{"compound": "reaction 2 Ru(Me-amd)2(CO)2(g) + 3 SiH4(g) → Ru2Si3(s) + 4 CH3NCCH2(g) + 4 HCN(g) + 4 CO(g) + 12 H2(g)", "system": "Me-amd: N,N'-dimethylacetamidinate", "method": "r2SCAN+rVV10//rev-vdW-DF2", "remark": "this method missed its lab check, putting depositions too far uphill", "electronic energy of reaction [eV]": 15.87, "reaction Gibbs energy at 200 °C with all gaseous species at partial pressures of 1 bar [eV]": 1.01, "reaction Gibbs energy at 300 °C with all gaseous species at partial pressures of 1 bar [eV]": -1.60, "reaction Gibbs energy at 400 °C with all gaseous species at partial pressures of 1 bar [eV]": -4.23}
{"compound": "reaction Ru(acac)3(g) + 2 AlH(CH3)2(g) → RuAl(s) + AlH2(acac)(g) + 2 CHCCCH(g) + 4 CO(g) + 7 H2(g) + 2 CH4(g)", "system": "acac: acetylacetonate", "method": "optB88-vdW//rev-vdW-DF2", "remark": "this method missed its lab check, putting depositions too far uphill", "electronic energy of reaction [eV]": 10.90, "reaction Gibbs energy at 200 °C with all gaseous species at partial pressures of 1 bar [eV]": 0.72, "reaction Gibbs energy at 300 °C with all gaseous species at partial pressures of 1 bar [eV]": -1.02, "reaction Gibbs energy at 400 °C with all gaseous species at partial pressures of 1 bar [eV]": -2.77}
{"compound": "Mo(C6H6)2(g) + 24 H2O(g) → Mo(s) + 12 CO2(g) + 30 H2(g)", "method": "optB88-vdW//rev-vdW-DF2", "remark": "this method missed its lab check, putting depositions too far uphill", "electronic energy of reaction [eV]": 8.33, "reaction Gibbs energy at 200 °C with all gaseous species at partial pressures of 1 bar [eV]": -5.50, "reaction Gibbs energy at 300 °C with all gaseous species at partial pressures of 1 bar [eV]": -7.30, "reaction Gibbs energy at 400 °C with all gaseous species at partial pressures of 1 bar [eV]": -9.19}
{"compound": "reaction Zr(N(CH3)2)3Cp(g) + 5/2 [AlCl3]2(g) + 15/2 H2(g) → ZrAl3(s) + 2 AlHCl2(g) + 3 CH3NCH2(g) + 5/2 C2H4(g) + 11 HCl(g)", "method": "rev-vdW-DF2", "remark": "this method missed its lab check, putting depositions too far uphill", "electronic energy of reaction [eV]": 18.91, "reaction Gibbs energy at 200 °C with all gaseous species at partial pressures of 1 bar [eV]": 12.68, "reaction Gibbs energy at 300 °C with all gaseous species at partial pressures of 1 bar [eV]": 11.44, "reaction Gibbs energy at 400 °C with all gaseous species at partial pressures of 1 bar [eV]": 10.22}
{"compound": "reaction Ru(hfac)2(CO)2(g) + 7/9 (CH3)3CNH2(g) → Ru(s) + 4 CF3CHO(g) + 13/9 CH3CCH(g) + 7/9 HCN(g) + 2 CO(g)", "system": "hfac: hexafluoroacetylacetonate", "method": "RPBE//rev-vdW-DF2", "remark": "this method missed its lab check, putting depositions too far uphill", "electronic energy of reaction [eV]": 7.06, "reaction Gibbs energy at 200 °C with all gaseous species at partial pressures of 1 bar [eV]": 0.78, "reaction Gibbs energy at 300 °C with all gaseous species at partial pressures of 1 bar [eV]": -0.40, "reaction Gibbs energy at 400 °C with all gaseous species at partial pressures of 1 bar [eV]": -1.56}
{"compound": "reaction Sc(Me-amd)3(g) + SiH3CH3(g) → ScSi(s) + 3 C2H4(g) + 6 HCN(g) + 11/2 H2(g) + CH4(g)", "system": "Me-amd: N,N'-dimethylacetamidinate", "method": "optB88-vdW//rev-vdW-DF2", "remark": "this method missed its lab check, putting depositions too far uphill", "electronic energy of reaction [eV]": 13.99, "reaction Gibbs energy at 200 °C with all gaseous species at partial pressures of 1 bar [eV]": 3.29, "reaction Gibbs energy at 300 °C with all gaseous species at partial pressures of 1 bar [eV]": 1.40, "reaction Gibbs energy at 400 °C with all gaseous species at partial pressures of 1 bar [eV]": -0.49}
{"compound": "reaction 5 MoCl5(g) + 37 SiHCl3(g) → Mo5Si3(s) + 34 SiCl4(g) + 37/2 H2(g)", "method": "RPBE//rev-vdW-DF2", "remark": "this method missed its lab check, putting depositions too far uphill", "electronic energy of reaction [eV]": -14.93, "reaction Gibbs energy at 200 °C with all gaseous species at partial pressures of 1 bar [eV]": -17.63, "reaction Gibbs energy at 300 °C with all gaseous species at partial pressures of 1 bar [eV]": -18.03, "reaction Gibbs energy at 400 °C with all gaseous species at partial pressures of 1 bar [eV]": -18.45}
{"compound": "the reaction MoF6(g) + 21/2 SiH2Cl2(g) → MoSi2(s) + 3/2 SiF4(g) + 7 SiHCl3(g) + 7 H2(g)", "method": "r2SCAN+rVV10//rev-vdW-DF2", "remark": "this method missed its lab check, putting depositions too far uphill", "electronic energy of reaction [eV]": -8.89, "reaction Gibbs energy at 200 °C with all gaseous species at partial pressures of 1 bar [eV]": -10.58, "reaction Gibbs energy at 300 °C with all gaseous species at partial pressures of 1 bar [eV]": -10.88, "reaction Gibbs energy at 400 °C with all gaseous species at partial pressures of 1 bar [eV]": -11.19}
{"compound": "reaction 1/2 [Al(N(CH3)2)3]2(g) + 1/3 [CuCl]3(g) → Cu(s) + Al(N(CH3)2)2Cl(g) + 1/2 HN(CH3)2(g) + 1/2 CH3NCH2(g)", "method": "RPBE//rev-vdW-DF2", "remark": "this method missed its lab check, putting depositions too far uphill", "electronic energy of reaction [eV]": -0.09, "reaction Gibbs energy at 200 °C with all gaseous species at partial pressures of 1 bar [eV]": -1.18, "reaction Gibbs energy at 300 °C with all gaseous species at partial pressures of 1 bar [eV]": -1.39, "reaction Gibbs energy at 400 °C with all gaseous species at partial pressures of 1 bar [eV]": -1.60}
{"compound": "reaction 10/3 Al(CH3CH(CH2)CH3)3(g) + RuCl4(g) → RuAl2(s) + 4/3 AlCl3(g) + 10 CH3C(CH2)CH3(g) + 5 H2(g)", "method": "r2SCAN+rVV10//rev-vdW-DF2", "remark": "this method missed its lab check, putting depositions too far uphill", "electronic energy of reaction [eV]": -0.51, "reaction Gibbs energy at 200 °C with all gaseous species at partial pressures of 1 bar [eV]": -10.21, "reaction Gibbs energy at 300 °C with all gaseous species at partial pressures of 1 bar [eV]": -11.93, "reaction Gibbs energy at 400 °C with all gaseous species at partial pressures of 1 bar [eV]": -13.65}
{"compound": "reaction 2 Ni(iPr-amd)2(g) + 7 Al(CH3)3(g) → Ni2Al3(s) + 4 Al(iPr-amd)(CH3)2(g) + 13/3 CH3CCH(g) + 65/6 H2(g)", "system": "iPr-amd: N,N'-diisopropylacetamidinate", "method": "r2SCAN+rVV10//rev-vdW-DF2", "remark": "this method missed its lab check, putting depositions too far uphill", "electronic energy of reaction [eV]": 1.51, "reaction Gibbs energy at 200 °C with all gaseous species at partial pressures of 1 bar [eV]": -5.03, "reaction Gibbs energy at 300 °C with all gaseous species at partial pressures of 1 bar [eV]": -6.03, "reaction Gibbs energy at 400 °C with all gaseous species at partial pressures of 1 bar [eV]": -7.05}
{"compound": "reaction Cu(hfac)(cod)(g) + 11/6 [AlH(CH3)2]3(g) → CuAl2(s) + AlH2(hfac)(g) + 5/2 Al(CH3)3(g) + cod(g) + 7/2 CH4(g)", "system": "cod: 1,5-cyclooctadiene, hfac: hexafluoroacetylacetonate", "method": "optB88-vdW//rev-vdW-DF2", "remark": "this method missed its lab check, putting depositions too far uphill", "electronic energy of reaction [eV]": -0.99, "reaction Gibbs energy at 200 °C with all gaseous species at partial pressures of 1 bar [eV]": -4.26, "reaction Gibbs energy at 300 °C with all gaseous species at partial pressures of 1 bar [eV]": -4.94, "reaction Gibbs energy at 400 °C with all gaseous species at partial pressures of 1 bar [eV]": -5.59}
{"compound": "reaction WO2Cl2(g) + 3/2 Si2H6(g) → W(s) + SiCl2(g) + 2 SiO(g) + 9/2 H2(g)", "method": "r2SCAN+rVV10//rev-vdW-DF2", "remark": "this method missed its lab check, putting depositions too far uphill", "electronic energy of reaction [eV]": 3.96, "reaction Gibbs energy at 200 °C with all gaseous species at partial pressures of 1 bar [eV]": 0.76, "reaction Gibbs energy at 300 °C with all gaseous species at partial pressures of 1 bar [eV]": 0.16, "reaction Gibbs energy at 400 °C with all gaseous species at partial pressures of 1 bar [eV]": -0.45}
{"compound": "the reaction 3 Al(CH3CH(CH2)CH3)3(g) + Cu(acac)2(g) → CuAl(s) + 2 Al(CH3CH(CH2)CH3)2(acac)(g) + 5 CH3C(CH2)CH3(g) + 5/2 H2(g)", "system": "acac: acetylacetonate", "method": "r2SCAN+rVV10//rev-vdW-DF2", "remark": "this method missed its lab check, putting depositions too far uphill", "electronic energy of reaction [eV]": -1.81, "reaction Gibbs energy at 200 °C with all gaseous species at partial pressures of 1 bar [eV]": -6.13, "reaction Gibbs energy at 300 °C with all gaseous species at partial pressures of 1 bar [eV]": -6.89, "reaction Gibbs energy at 400 °C with all gaseous species at partial pressures of 1 bar [eV]": -7.65}
{"compound": "reaction Ti(N(CH3)2)3Cp(g) + 2 SiHCl3(g) → TiSi(s) + SiCl4(g) + 4 C2H4(g) + 3 HCN(g) + 2 H2(g) + 2 HCl(g)", "method": "rev-vdW-DF2", "remark": "this method missed its lab check, putting depositions too far uphill", "electronic energy of reaction [eV]": 9.61, "reaction Gibbs energy at 200 °C with all gaseous species at partial pressures of 1 bar [eV]": 2.35, "reaction Gibbs energy at 300 °C with all gaseous species at partial pressures of 1 bar [eV]": 1.03, "reaction Gibbs energy at 400 °C with all gaseous species at partial pressures of 1 bar [eV]": -0.28}
{"compound": "reaction Co(acac)2(g) + 2/3 Si3H8(g) → CoSi2(s) + 6/5 CH2CCCCH2(g) + 4 CO(g) + 109/15 H2(g)", "system": "acac: acetylacetonate", "method": "optB88-vdW//rev-vdW-DF2", "remark": "this method missed its lab check, putting depositions too far uphill", "electronic energy of reaction [eV]": 8.80, "reaction Gibbs energy at 200 °C with all gaseous species at partial pressures of 1 bar [eV]": 0.27, "reaction Gibbs energy at 300 °C with all gaseous species at partial pressures of 1 bar [eV]": -1.19, "reaction Gibbs energy at 400 °C with all gaseous species at partial pressures of 1 bar [eV]": -2.67}